Simulation summary

With DFT (r2SCAN), we obtain for F on O's site in amorphous In-Ga-Zn oxide (In:Ga:Zn = 1:2:1) (at an O site originally bonded to Zn at 1.99 Å, In at 2.16 Å, Ga at 2.18 Å, In at 2.23 Å) (remark: a learned potential made the glass; not checked against measurements; one site in one model; includes a lasting rearrangement of the glass) an E_CBM - E(+/−) of -0.70 eV. Calculations on interstitial H in amorphous InGaZnO4 of low density (5.53 g/cm³) (168-atom sample no. 4) with DD-PBE0 (remark: a learned potential made the glass; not checked against measurements; corrected for the glass's own relaxation) yield a depth of the (+1/-1) level below the conduction band edge with each charge state at its most stable site and only the hydride counted at -1 of -0.28 eV and an E_CBM − ε(+1/-1), each charge state in its own ground-state site of 0.20 eV. Calculations on N_O in amorphous In-Ga oxide (In:Ga = 1:2) (O site originally coordinated by two Ga at 1.84 and 1.88 Å and one In at 2.17 Å) with HISS (remark: a learned potential made the glass; not checked against measurements, and a related check on crystals missed; one site in one model; includes a lasting rearrangement of the glass) yield an E_CBM - E(+/−) of 1.12 eV and an E(+/−) - E_VBM of 2.61 eV. With HISS, we obtain for interstitial O in amorphous In-Ga oxide (In:Ga = 3:1) (at a site where it rests at charge 0 as a peroxide ion, with O bonded to In at 2.18 Å, In at 2.20 Å, In at 2.37 Å, and O bonded to Ga at 2.14 Å, In at 2.19 Å) (remark: a learned potential made the glass; not checked against measurements, and a related check on crystals missed; a single hole may be bound too weakly; one site in one model) an E_CBM - E(0/−) of 0.02 eV, an E_CBM - E(−/2−) of 1.84 eV, an E(0/−) - E_VBM of 3.20 eV and an E(−/2−) - E_VBM of 1.38 eV.